Computed values

## model 2 of an amorphous SiO$_{2}$ film on amorphous InGaZnO$_{4}$, O vacancy with 2 N in place of 2 O beside it (charge 0; 2.6 Å into the amorphous InGaZnO4 from the interface; nearest its centre are Ga at 1.0 Å, N at 1.1 Å and N at 2.0 Å) in a stack
PBEsol on HSE06 geometries results
remark: atoms' shifts narrowly missed their lab check; one small model of the interface; includes a wider rearrangement of the stack; atoms move off their sites
defect-induced initial-state O 1s CLS of a single atom at 2.8 Å from the centre of the defect: -0.80 eV
defect-induced initial-state In 3d CLS of a single atom at 2.8 Å from the centre of the defect: -0.66 eV
defect-induced initial-state Zn 2p CLS of a single atom at 2.8 Å from the centre of the defect: -0.06 eV
defect-induced initial-state O 1s CLS of a single atom at 2.9 Å from the centre of the defect: -0.05 eV
defect-induced initial-state O 1s CLS of a single atom at 3.2 Å from the centre of the defect: -0.50 eV
defect-induced O 1s XPS binding energy shift in the initial-state approximation for the one atom of the lower-valued of 2 types located 3.5 Å from the center of the defect: -0.83 eV

## monoclinic HfO2(010) between W(110) electrodes, O vacancy (4.4 Å into the monoclinic HfO2(010) from the electrode's outer plane; nearest its centre are O at 2.0 Å, Hf at 2.3 Å and Hf at 2.4 Å) in a stack
PBEsol on r2SCAN geometries results
remark: atoms' shifts narrowly missed their lab check; one small model of the interface; a lower structure may be missing
defect-induced initial-state O 1s CLS of a single atom at 3.4 Å from the centre of the defect: -0.10 eV
defect-induced initial-state Hf 4f CLS of a single atom at 3.5 Å from the centre of the defect: 0.07 eV
defect-induced initial-state O 1s CLS of a single atom at 3.5 Å from the centre of the defect: 0.10 eV
defect-induced initial-state Hf 4f CLS of a single atom at 3.6 Å from the centre of the defect: -0.02 eV